Simulation summary

We ran transition-state theory on HSE06-D3(BJ)//r²SCAN+rVV10 on the reaction O-Ta(NtBu)(NEt2)2* + H2O → O-Ta(NtBu)(NEt2)(OH)* + HNEt2 (co-reactant's ligand exchange; following O-H* + Ta(NtBu)(NEt2)3 → O-Ta(NtBu)(NEt2)2* + HNEt2; the grafted Ta is bonded to two O of the surface) on amorphous InGaZnO4 with 6.9×10¹⁴ OH/cm² (1.16 nm² cell) (remark: r2SCAN+rVV10 missed its lab check on barriers; a higher saddle may lie on the way; one patch of a glass that a learned potential made; the reference surface relaxed to a lower form) and found that its lg(r/s⁻¹) per free surface site, gas → TS, 1 Torr, 200 °C is 2.3, its lg(r/s⁻¹) per free surface site, gas → TS, 1 Torr, 300 °C is 2.3, its lg(r/s⁻¹) per free surface site, gas → TS, 1 Torr, 400 °C is 2.3, its log10[k(100 °C)/s⁻¹], starting from the adsorbed state is 1.4, its log10[k(200 °C)/s⁻¹], starting from the adsorbed state is 3.7 and its log10[k(300 °C)/s⁻¹], starting from the adsorbed state is 5.3. We ran LAK on r²SCAN geometries on an In atom (neighbours O at 2.07, 2.17, 2.18, 2.19 and 2.40 Å; H at 1.91 Å; nearest metal Zn at 3.05 Å; 1.91 Å from the defect) at interstitial H (charge 0; as H on metal; nearest metals In at 1.9 Å, Ga at 2.0 Å, Zn at 2.4 Å, In at 3.5 Å and Zn at 3.6 Å) in In-Ga-Zn oxide (amorphous, 3:1:1 metal atomic ratio) (remark: a learned potential made the glass; the structure isn't a minimum in HSE06; this form is never the stable one in HSE06) and found that its l = 0 component of the spin population in the atom's PAW augmentation sphere is -0.009 electrons, its p-orbital spin population in the atom's PAW sphere is -0.003 electrons and its local d spin magnetization in the PAW sphere is 0.018 electrons. When the initial uptake of bis(ethylcyclopentadienyl)ruthenium after the inhibitor 1,3-dimethylimidazol-2-ylidene (100 Pa; a layer with a one-molecule gap in each cell wherever it stays) on bare Cu(111) versus methylated amorphous SiO2 (a model of SiOCH), with 2.8 Si-CH3 and 1.4 OH per nm² (precursor at 10 Pa) is calculated with transition-state theory on rev-vdW-DF2//r²SCAN+rVV10 (no better than guessing on published processes) (remark: this method missed its lab check on sticking probabilities; first steps on ideal surfaces, not a film's selectivity; one patch of a glass that a learned potential made; the limits are for a further step that takes 1 s or no time; the slab may have a lower form; this approach missed its lab check on selectivity; uptake on Cu(111) is rough; uptake on SiOCH may be too high), the lower limit of log_10[R_uptake(Cu(111))/R_uptake(SiOCH)] at 150 °C is 3.1 and the log10(uptake rate on Cu(111) / uptake rate on SiOCH) at 150 °C, upper limit is 6.0. We ran scalar-relativistic CCSD(T) on a two-atom system of uncharged H and Sc in free space (lowest electronic state found, spin-unrestricted) (remark: unlike r2SCAN's) and found that its N_α − N_β at R = 0.05 Å is 2, its N_α − N_β at R = 0.07 Å is 2, its N_α − N_β at R = 0.1 Å is 2, its N_α − N_β at R = 0.125 Å is 2, its N_α − N_β at R = 0.2 Å is 0.00 and its N_α − N_β at R = 0.25 Å is 0.00. We ran HSE06 on Pt on Si's site in β-Si3N4 in P63/m (charge -1, spin 1/2, about C1 symmetry, nucleus: N with 2 Si at 1.66 to 1.67 Å and 1 Pt at 1.97 Å, 1.97 Å from the atom with the most spin) and found that its p-orbital spin population in the atom's PAW sphere is 0.031 electrons. We ran PBEsol ΔSCF on r²SCAN+rVV10 geometries on a C atom (in CH3Al; bonded to 3 H and Al) of the adsorbed product of the step AlMe2* → AlMe* + Me* (earlier: AlMe3 monomer dissociates at its bond to Me) on Mo(110) (clean surface) (coverage 0.89 per nm²) (remark: not checked against measurements; the product may have lower forms; a charge-transfer final state, so the main line may lie higher) and found that its C 1s CLS (reference: C bonded to 3 H and Al in TMAl gas, WF of the adsorbate-free surface added) is -1.15 eV. When the reaction CFO* → CF* + O* on Ir(111) is calculated with harmonic transition-state theory on rev-vdW-DF2 (remark: this method missed its lab check on barriers), the log₁₀ of the forward rate constant k_f (s⁻¹) at 200 °C is -5.7, the log₁₀ of the forward rate constant k_f (s⁻¹) at 300 °C is -2.5, the log₁₀ of the forward rate constant k_f (s⁻¹) at 400 °C is -0.2 and the log10 of the reverse rate constant in s⁻¹ at 300 °C, per site at unit coverages is -2.3. When gaseous SiCl3(NEtMe) (name: trichloro(ethylmethylamino)silane) is calculated with r²SCAN-D4//ωB97X-D3(BJ) (remark: not checked against measurements), the first vertical ionization energy is 8.70 eV, the AIE is 8.17 eV, the adiabatic electron affinity (AEA) is 0.39 eV and the vertical detachment energy of the anion is 2.42 eV. We ran HSE06 ΔSCF on r²SCAN+rVV10 geometries on an O atom (in C6H18HfMgN3O; bonded to Hf and Mg; accepting an H bond from O) of the adsorbed product of the step Mg-O-H* + Hf(NMe2)4 → Mg-O-Hf(NMe2)3* + HNMe2 (earlier: MgCp2 binds at O-H and loses Cp as CpH, then H2O replaces the grafted group's Cp with OH, releasing CpH) on (101) surface of α-cristobalite SiO2 with a single-silanol density of 4.9 nm⁻² (coverage 0.61 per nm²) (remark: not checked against measurements; the product may have lower forms) and found that its ΔE_B(O 1s) relative to O bound to 2 H in H2O(g) is -4.58 eV. We ran harmonic transition-state theory on r²SCAN+rVV10//rev-vdW-DF2 on HCl* → Cl* + H* on Co(0001) (remark: the same calculation in rev-vdW-DF2 missed its lab check on barriers; the path may rise further; only an estimate, as no saddle converged) and found that its log₁₀ of the forward rate constant k_f (s⁻¹) at 200 °C is 10.3, its log₁₀ of the forward rate constant k_f (s⁻¹) at 300 °C is 10.5, its log₁₀ of the forward rate constant k_f (s⁻¹) at 400 °C is 10.6, its log10 of the reverse rate constant in s⁻¹ at 300 °C, per site at unit coverages is -6.0 and its log10 of the reactive sticking coefficient at 300 °C is -0.9. When interstitial H (charge +1; 2.6 Å into the Si from the interface; nearest its centre are H at 0.0 Å, Si at 1.6 Å and Si at 1.6 Å) in a stack of SiO2 film on the Si(111) substrate is calculated with PBEsol on HSE06 geometries (remark: atoms' shifts narrowly missed their lab check; one small model of the interface), the mean initial-state Si 2p core-level shift (CLS) in binding energy due to the defect for 3 atoms at 4.1 Å from its centre is 0.34 eV. When the reaction Hf* + 4 F* + 4 Si(CH3)3(OCH3)(g) → Hf vacancy + Hf(OCH3)4(g) + 4 SiF(CH3)3(g) at a top Hf atom (originally bonded to 5 F and 1 O) on amorphous HfO2 with 6.7 F per nm² (1.19 nm² cell) is calculated with RPBE//r²SCAN+rVV10 (remark: r2SCAN+rVV10 missed its lab check on which materials etch; one patch of a glass that a learned potential made; the surface is metastable, as it has a lower form), the total reaction energy per atom removed is 1.16 eV. When a two-atom system of uncharged Sc and Au in free space (lowest electronic state found, relative to the separate atoms) is calculated with scalar-relativistic r²SCAN (remark: not checked against measurements), the interaction energy at a separation of 1.3 Å is 38.84 eV, the interaction energy at a separation of 1.4 Å is 24.48 eV, the interaction energy at a separation of 1.5 Å is 15.00 eV, the interaction energy at a separation of 1.6 Å is 8.850 eV, the interaction energy at a separation of 1.8 Å is 1.819 eV and the interaction energy at a separation of 2 Å is -1.343 eV. When the surface reaction CH3CH(C)NCHCNCCH_ads → CH3CH(C)NCHCNC_ads + CH_ads over Ni(111) is calculated with r²SCAN+rVV10//rev-vdW-DF2 (remark: the same calculation in rev-vdW-DF2 missed its lab check; the saddle has no imaginary mode on a rigid slab; the surface itself rearranges), the energy barrier for the surface reaction from the adsorbed initial state is 0.90 eV. When an interstitial F atom paired with an interstitial H atom (F_i–H_i) in monoclinic ZrO2 (charge -1, spin 1/2, about C1 symmetry, nucleus: Zr with 7 O at 2.05 to 2.28 Å, 5.74 Å from the atom with the most spin) is calculated with HSE06 (remark: not checked against measurements; this charge is never the stable one), the C_Q(⁹¹Zr) is -22.9 MHz and the η is 0.05. When wurtzite AlN with In on 8.33% of the cation sites ((0001) film at +2% biaxial strain, one quasi-random Al44In4N48 cell) is calculated with PBEsol (remark: not checked against measurements), the cell length a is 3.209 Å and the lattice constant c is 4.983 Å. When a surface Ru atom (bonded to H and 9 Ru, and to B of the adsorbate; 0.1 Å above the adsorbate-free surface's top heavy atom; one of 3 alike) beside reacted B2H6 (split into B2H5 (on Ru) and H (on Ru)) on Ru(0001) (clean surface) (coverage 0.99 per nm²) is calculated with PBEsol ΔSCF on r²SCAN+rVV10 geometries (remark: its lab check passed, but had no case like this; other products may be lower), the binding energy E_b of the ruthenium 3d5/2 level with respect to the Fermi energy after calibration to one experimental line is 279.82 eV and the E_B(Ru 3d5/2) − E_B(substrate Ru 3d5/2) is -0.17 eV. When the reaction Zr(Me2amd)2* + 2 F* → Zr vacancy + ZrF2(Me2amd)2(g) (Me2amd = N,N'-dimethylacetamidinate) at a top Zr atom (originally bonded to 6 F) on β-ZrF4(100) slab (1.54 nm² cell) is calculated with HSE06-D3(BJ)//r²SCAN+rVV10 (remark: not checked against measurements; a state may be metastable), the desorption energy (E_des) of the etch product is 3.82 eV. When HF-induced splitting of SiF3-OSiF3 (SiO2 model cluster) at its Si–O bond with H3O⁺ as co-reactant under aqueous conditions (3 further explicit waters, etchant at 1 mol/L, its parts already together, associative path) is calculated with PBE0-D3(BJ)/SMD//B3LYP-D4 (remark: this method missed its lab check; in ωB97M-V/SMD it lies below a neighboring minimum, so is no barrier from that side), the Gibbs free energy of the first transition state (Si-F bond formation and H transfer) relative to the separated reactants at 25 °C is 36.0 kJ/mol and the fourth transition-state free energy with respect to infinitely separated reactants (silicon–oxygen bond cleavage, 25 °C) is 35.7 kJ/mol. We ran PBEsol on the band of the Si-H stretch of SiH bonded to three Si (one mode per cell) at the reacting site after the step Si2H6(g) → Si2H5* + H* (at two bonded surface atoms (bare Si and bare Si)) on otherwise H-passivated (110) surface of Si (1.3 nm² cell) (remark: not checked against measurements; the product may have lower forms; rough, from few k-points) and found that its integrated IR absorption intensity per cell, summed over both in-plane polarisations is 46 km/mol. When the gas-phase abstraction Mo(PhEt)2 + H → Mo(cyclo[C(CH2CH2)CHCHCHCHCH])(PhEt) + H2 (PhEt: ethylbenzene) is calculated with r²SCAN-D4//ωB97X-D3(BJ) (remark: the same calculation in ωB97M-V missed its lab check on activation energies), the ΔH‡ (298 K, doublet path, vs. separated reactants) is 14.2 kJ/mol. We ran PBEsol + Boltzmann transport with a constant mean free path on Li2AgGe in R-3m (r2SCAN structure) (remark: the same calculation in r2SCAN missed its lab check; so anisotropic that a polycrystal's value can lie far from the mean) and found that its single-band carrier concentration at 295 K from the absolute value of the mean R_H is 1.64 ×10²² cm⁻³ and its ratio of Hall mobility to mean free path (in nm) at 295 K is 1.68 cm2/V·s. When interstitial O near the interface of amorphous Al2O3 on amorphous InGaZn4O7 (5.4 Å into the amorphous Al2O3 from interface 2, bonded to 1 O at charge +2, bonded to 4 Al at charge -2, Fermi level at the VBM of amorphous InGaZn4O7, against O2 molecules) is calculated with HISS (remark: one site in one model; the defect moves or rebonds away from this site; not checked against measurements), the ΔE_f, charge state 0 is 0.73 eV. When O_i in a-Ga-Zn-O (Ga:Zn = 1:5) (at a site where it rests at charge 0 as a peroxide ion, with O bonded to Zn at 1.93 Å, Zn at 2.08 Å, and O bonded to Zn at 1.94 Å, Zn at 1.98 Å) is calculated with HSE06 (relaxed in HSE06) (remark: a learned potential made the glass; not checked against measurements, and a related check on crystals missed; the RPA puts such levels lower in energy; one site in one model; includes a lasting rearrangement of the glass), the (0/2-) transition level below the conduction band is 1.20 eV. When the third transition state in the aqueous cleavage of the Si-O bond of Si(OH)2F-OSi(OH)3 (a cluster model of SiO2) by acetic acid (3 further explicit waters, etchant at 1 mol/L, associative path; at this point: Si-O breaks) is calculated with ωB97M-V/SMD//B3LYP-D4, the bond order (Wiberg) of the Si–O linkage to the departing fragment is 0.19, the central Si atomic charge (IAO) is 1.98 e and the leaving-oxygen IAO charge is -0.89 e. When the abstraction reaction Zn(C2H5)2 + H → Zn(CH3CH)(C2H5) + H2 in the gas phase is calculated with PW6B95-D3(BJ)//ωB97X-D3(BJ) (remark: the same calculation in ωB97M-V missed its lab check on activation energies), the ΔH‡ (298 K, doublet path, vs. separated reactants) is 12.0 kJ/mol. We ran a mean-field microkinetic model on optB88-vdW//rev-vdW-DF2 (worse than guessing on published processes) on thermal AB-cycle ALD of RuAl (A = Ru3(CO)12, B = Al(CH3)3) on Al-terminated RuAl(100) (doses: 10 Pa for 2 s then 100 Pa for 10 s, with 5 s purges) (remark: this model missed its lab check; growth from the precursor alone may be false; the model has no sink for the precursor's carbon, so any that stays limits growth; no growth of RuAl, with solid C favoured; that may be false, as this functional puts deposition too far uphill) and found that its net Al deposition per ALD cycle at 100 °C is 0.00 atoms/nm², its net Ru deposition per ALD cycle at 100 °C is 0.00 atoms/nm², its net Al deposition per ALD cycle at 200 °C is 0.00 atoms/nm², its net Ru deposition per ALD cycle at 200 °C is 0.00 atoms/nm², its net Al deposition per ALD cycle at 300 °C is 0.00 atoms/nm² and its net Ru deposition per ALD cycle at 300 °C is 0.00 atoms/nm². When the band of the Si-H stretch of SiH3 bonded to Si (the lower in wavenumber of 2 such; one mode per cell) at the reacting site after the step SiH4(g) → SiH3* + H* (at an atom of a step's edge and the lower terrace's nearest (bare Si and bare C); with very narrow terraces) on otherwise H-covered 4H-SiC(000-1) with bilayer steps (2.6 nm² cell) is calculated with r²SCAN+rVV10 (remark: not checked against measurements; the product may have lower forms), the surface-normal component of the infrared intensity per cell is 51 km/mol. When the reaction Rh(C2H4)2(Cp)* → Rh(cyclo[CCHCHCHCH])(C2H4)2* + H* on Rh(111) is calculated with optB88-vdW//rev-vdW-DF2 (remark: the same calculation in rev-vdW-DF2 missed its lab check), the energy barrier for the surface reaction from the adsorbed initial state is 0.60 eV and the E_TS − E(gas-phase reactant) is -0.78 eV. We ran scalar-relativistic MP2 on an isolated pair of neutral He and Te atoms (lowest electronic state found, head-on collision, by centre-of-mass energy) (remark: not checked against measurements) and found that its turning-point distance for a collision energy of 1 eV is 2.065 Å, its turning-point distance for a collision energy of 3 eV is 1.500 Å, its turning-point distance for a collision energy of 10 eV is 1.176 Å, its turning-point distance for a collision energy of 30 eV is 0.936 Å, its turning-point distance for a collision energy of 100 eV is 0.684 Å and its turning-point distance for a collision energy of 300 eV is 0.4649 Å. When gaseous Mo(CNMe) (name: (methyl isocyanide)molybdenum) is calculated with ωB97M-V//ωB97X-D3(BJ) (remark: a ground state's spin is unsure), the ground-state 2S + 1 value is 5. When amorphous indium-gallium oxide (1:1 In:Ga) (defect-free) is calculated with r2SCAN (remark: such values missed their lab check, which had only other elements; a learned potential made the glass), the site- and sample-averaged magnitude of the quadrupolar coupling C_Q for ¹¹⁵In (4 quenched samples) is 216 MHz, the lowest per-sample mean magnitude of the ¹¹⁵In nuclear quadrupole coupling constant C_Q across 4 quenched samples is 212 MHz, the ¹¹⁵In NMR quadrupolar coupling C_Q (mean absolute value, maximum over 4 melt-quench models) is 219 MHz and the scatter (1σ) of the mean size of the quadrupole coupling C_Q of ¹¹⁵In (over 4 quenched samples) is 3 MHz.